Within GGA-PBEsol, Ta2NbAl5 (space group #139) is found to have an elastic constant C33 of 211.9 GPa, an elastic constant C44 of 106.4 GPa and a polycrystalline Poisson's ratio ν (Hill average) of 0.283.
Within LDA, ordered Ba0.5Ca0.5O (space group #123) is found to have an elastic constant C33 of 187.7 GPa, an elastic constant C44 of 46.73 GPa, a polycrystalline Poisson's ratio ν (Hill average) of 0.279, an isotropic aggregate VP of 5.733 km/s, a polycrystalline shear wave velocity of 3.173 km/s and an elastic-constant Debye temperature TD of 408.7 K.
Within r2SCAN+rVV10, PbH2S2 (space group #164) is found to have an elastic constant C33 of 20.54 GPa, an elastic constant C44 of 10.32 GPa and a polycrystalline Poisson's ratio ν (Hill average) of 0.340.
Pt2Pd3 (space group #139) was studied in HSE, where its elastic constant C33 equals 273.3 GPa, its elastic constant C44 equals 44.12 GPa, its polycrystalline Poisson's ratio ν (Hill average) equals 0.413, its isotropic aggregate VP equals 4.142 km/s, its polycrystalline shear wave velocity equals 1.592 km/s and its elastic-constant Debye temperature TD equals 218.3 K.
Within HSE, Ta4InC2As (space group #187) is found to have an elastic constant C33 of 328.1 GPa, an elastic constant C44 of 152.0 GPa, a polycrystalline Poisson's ratio ν (Hill average) of 0.261, an isotropic aggregate VP of 5.265 km/s, a polycrystalline shear wave velocity of 2.996 km/s and an elastic-constant Debye temperature TD of 403.9 K.
Within r²SCAN, ScRuIn5 (space group #123) is found to have an elastic constant C33 of 119.2 GPa, an elastic constant C44 of 42.10 GPa, a polycrystalline Poisson's ratio ν (Hill average) of 0.306, an isotropic aggregate VP of 4.122 km/s, a polycrystalline shear wave velocity of 2.180 km/s and an elastic-constant Debye temperature TD of 259.5 K.
Within vdW-DF3-opt2, Ca2PbBr6 (space group #162) is found to have an elastic constant C33 of 19.08 GPa, an elastic constant C44 of 5.89 GPa and a polycrystalline Poisson's ratio ν (Hill average) of 0.282.
Within r²SCAN, Ba2FeZnN (space group #123) (remark: not the ground state; doubtful) is found to have an elastic constant C33 of 237.4 GPa, an elastic constant C44 of 21.25 GPa, a polycrystalline Poisson's ratio ν (Hill average) of 0.279, an isotropic aggregate VP of 4.132 km/s, a polycrystalline shear wave velocity of 2.289 km/s and an elastic-constant Debye temperature TD of 264.1 K.
Within GGA-PBEsol, SrNiGa6 (space group #123) is found to have an elastic constant C33 of 144.3 GPa, an elastic constant C44 of 40.41 GPa, a polycrystalline Poisson's ratio ν (Hill average) of 0.261, an isotropic aggregate VP of 4.509 km/s, a polycrystalline shear wave velocity of 2.566 km/s and an elastic-constant Debye temperature TD of 324.1 K.
Sr3Tl (space group #123) was studied in GGA-PBEsol, where its elastic constant C33 equals 24.65 GPa, its elastic constant C44 equals 13.54 GPa and its isotropic aggregate VP equals 2.728 km/s.
Within HSE, LiAgAlGaS4 (space group #82) is found to have an elastic constant C33 of 73.74 GPa, an elastic constant C44 of 33.74 GPa, a polycrystalline Poisson's ratio ν (Hill average) of 0.313, an isotropic aggregate VP of 5.072 km/s, a polycrystalline shear wave velocity of 2.648 km/s and an elastic-constant Debye temperature TD of 320.9 K.
Hf2CAs (space group #194) (lattice parameters set to Hf2CSb values) was studied in r²SCAN, where its elastic constant C33 equals 140.1 GPa, its elastic constant C44 equals 76.81 GPa, its polycrystalline Poisson's ratio ν (Hill average) equals 0.277, its isotropic aggregate VP equals 4.118 km/s, its polycrystalline shear wave velocity equals 2.289 km/s and its elastic-constant Debye temperature TD equals 293.2 K.
Mg2PbCl6 (space group #162) was studied in LDA, where its elastic constant C33 equals 51.33 GPa, its elastic constant C44 equals 21.93 GPa, its polycrystalline Poisson's ratio ν (Hill average) equals 0.336, its isotropic aggregate VP equals 4.231 km/s, its polycrystalline shear wave velocity equals 2.103 km/s and its elastic-constant Debye temperature TD equals 245.1 K.
Within r²SCAN, ordered MgS0.25Se0.5Te0.25 (space group #121) is found to have an elastic constant C33 of 61.57 GPa, an elastic constant C44 of 26.08 GPa, a polycrystalline Poisson's ratio ν (Hill average) of 0.340, an isotropic aggregate VP of 4.760 km/s, a polycrystalline shear wave velocity of 2.342 km/s and an elastic-constant Debye temperature TD of 261.3 K.
Within GGA-PBEsol, CdBi2O6 (space group #162) is found to have an elastic constant C33 of 101.7 GPa, an elastic constant C44 of 31.09 GPa, a polycrystalline Poisson's ratio ν (Hill average) of 0.342, an isotropic aggregate VP of 4.294 km/s, a polycrystalline shear wave velocity of 2.106 km/s and an elastic-constant Debye temperature TD of 291.1 K.
Within rVV10, SiSb (space group #160) is found to have an elastic constant C33 of 29.65 GPa, an elastic constant C44 of 12.17 GPa and a polycrystalline Poisson's ratio ν (Hill average) of 0.239.
Within GGA-PBEsol, MgCdY6In4 (space group P4/mmm) is found to have an elastic constant C33 of 76.69 GPa, an elastic constant C44 of 53.21 GPa, a polycrystalline Poisson's ratio ν (Hill average) of 0.292, an isotropic aggregate VP of 4.060 km/s, a polycrystalline shear wave velocity of 2.200 km/s and an elastic-constant Debye temperature TD of 248.3 K.
WPt3 (space group #166) was studied in GGA-PBEsol, where its elastic constant C33 equals 508.6 GPa, its elastic constant C44 equals 80.85 GPa, its polycrystalline Poisson's ratio ν (Hill average) equals 0.370, its isotropic aggregate VP equals 4.372 km/s, its polycrystalline shear wave velocity equals 1.984 km/s and its elastic-constant Debye temperature TD equals 269.3 K.
SrPbMgH6 (space group P3m1) (on the lattice of BaSrMgH6) was studied in HSE, where its elastic constant C33 equals 40.16 GPa, its elastic constant C44 equals 9.90 GPa, its polycrystalline Poisson's ratio ν (Hill average) equals 0.204, its isotropic aggregate VP equals 3.028 km/s, its polycrystalline shear wave velocity equals 1.846 km/s and its elastic-constant Debye temperature TD equals 257.7 K.
Within LDA, KSrSb (space group #194) is found to have an elastic constant C33 of 54.71 GPa, an elastic constant C44 of 22.24 GPa, a polycrystalline Poisson's ratio ν (Hill average) of 0.234, an isotropic aggregate VP of 3.682 km/s, a polycrystalline shear wave velocity of 2.169 km/s and an elastic-constant Debye temperature TD of 224.2 K.
Within rVV10, TiPt2Se3Te3 (space group P3m1) (on the lattice of HfPt2Se3Te3) is found to have an elastic constant C33 of 32.03 GPa, an elastic constant C44 of 16.56 GPa and a polycrystalline Poisson's ratio ν (Hill average) of 0.248.
RuRhNi2Cu8 (space group #139) was studied in r²SCAN, where its elastic constant C33 equals 206.8 GPa, its elastic constant C44 equals 107.9 GPa, its largest atomic spin magnetic moment equals 1.587 Bohr magnetons, its polycrystalline Poisson's ratio ν (Hill average) equals 0.353, its isotropic aggregate VP equals 5.220 km/s and its polycrystalline shear wave velocity equals 2.490 km/s.
Ge9Si (space group I-4) was studied in GFN1-xTB (tight binding), where its elastic constant C33 equals 104.2 GPa, its elastic constant C44 equals 40.18 GPa, its polycrystalline Poisson's ratio ν (Hill average) equals 0.286, its empirical Vickers hardness estimate equals 5.154 GPa, its isotropic aggregate VP equals 4.923 km/s and its polycrystalline shear wave velocity equals 2.696 km/s.
Within HSE, La3CuSnS7 (space group #173) is found to have an elastic constant C33 of 61.79 GPa, an elastic constant C44 of 33.39 GPa, a polycrystalline Poisson's ratio ν (Hill average) of 0.290, an isotropic aggregate VP of 4.431 km/s, a polycrystalline shear wave velocity of 2.411 km/s and an elastic-constant Debye temperature TD of 279.8 K.
Sc2FeGa4Sn2 (space group #139) was studied in GGA-PBEsol, where its elastic constant C33 equals 171.8 GPa, its elastic constant C44 equals 9.79 GPa and its polycrystalline Poisson's ratio ν (Hill average) equals 0.354.
Within GGA-PBEsol, CuTi2Sb3 (space group #115) (lattice parameters set to CuTa2Sb3 values) is found to have an elastic constant C33 of 170.1 GPa, an elastic constant C44 of 52.21 GPa, a polycrystalline Poisson's ratio ν (Hill average) of 0.262, an isotropic aggregate VP of 4.901 km/s, a polycrystalline shear wave velocity of 2.782 km/s and an elastic-constant Debye temperature TD of 343.6 K.
ordered In0.5Al0.5P0.5Sb0.5 (space group #115) (lattice parameters set to InGaPSb values) was studied in GGA-PBEsol, where its elastic constant C33 equals 87.27 GPa, its elastic constant C44 equals 36.25 GPa, its polycrystalline Poisson's ratio ν (Hill average) equals 0.293, its isotropic aggregate VP equals 4.694 km/s, its polycrystalline shear wave velocity equals 2.541 km/s and its elastic-constant Debye temperature TD equals 281.9 K.
NbAuGa (space group #187) was studied in GGA-PBEsol, where its elastic constant C33 equals 248.3 GPa, its elastic constant C44 equals 84.72 GPa, its highest Γ-point phonon frequency of the simulation cell equals 232.8 cm-1, its polycrystalline Poisson's ratio ν (Hill average) equals 0.321, its isotropic aggregate VP equals 4.752 km/s and its polycrystalline shear wave velocity equals 2.442 km/s.
Within GGA-PBEsol, Ti2VMo2 (space group #166) is found to have an elastic constant C33 of 278.6 GPa, an elastic constant C44 of 64.51 GPa, a polycrystalline Poisson's ratio ν (Hill average) of 0.367, an isotropic aggregate VP of 5.829 km/s, a polycrystalline shear wave velocity of 2.668 km/s and an elastic-constant Debye temperature TD of 363.2 K.
Within GGA-PBEsol, V2NbCu3 (space group #123) (lattice parameters set to V2NbIr3 values) is found to have an elastic constant C33 of 173.7 GPa, an elastic constant C44 of 93.74 GPa, a polycrystalline Poisson's ratio ν (Hill average) of 0.339, an isotropic aggregate VP of 4.931 km/s, a polycrystalline shear wave velocity of 2.436 km/s and an elastic-constant Debye temperature TD of 336.7 K.
Ca2YTe3 (space group #164) was studied in r²SCAN, where its elastic constant C33 equals 75.65 GPa, its elastic constant C44 equals 39.47 GPa, its polycrystalline Poisson's ratio ν (Hill average) equals 0.243, its isotropic aggregate VP equals 4.197 km/s, its polycrystalline shear wave velocity equals 2.445 km/s and its elastic-constant Debye temperature TD equals 256.8 K.
MoPt7 (space group P-6m2) was studied in HSE, where its elastic constant C33 equals 384.3 GPa, its elastic constant C44 equals 44.04 GPa, its polycrystalline Poisson's ratio ν (Hill average) equals 0.389, its isotropic aggregate VP equals 4.325 km/s, its polycrystalline shear wave velocity equals 1.846 km/s and its elastic-constant Debye temperature TD equals 251.1 K.